First-principles data

When the etch step *Al + *OH + HBr(g) → *Al-Br + H2O(g) (HBr turning OH into H2O) on hydroxylated alpha-phase Al2O3(0001) carrying 5.1 on-top OH and 5.1 bridging OH per nm² (cell area 1.37 nm²) is calculated with r2SCAN+rVV10 (remark: other bonds change too; the saddle covers only a later part of the step), the Al-Br distance at the transition state (a bond that the reaction forms) is 3.28 Å, the O-H distance at the transition state (a bond that the reaction forms) is 0.99 Å, the scissile Br–H bond length in the transition structure is 2.21 Å and the scissile O–Al bond length in the transition structure is 1.88 Å.